r2SCAN meta-GGA gives CsKSe (P42/mmc) (on the lattice of CsKS) a lowest ω_opt(Γ) (< 0 if imaginary) of 44.14 1/cm.